Calculated properties

Calculations on Li$_{2}$SiTe$_{3}$ in #44 with MACE-MPA-0 (machine-learned potential) yield a volume of 30.2 Å³ per atom.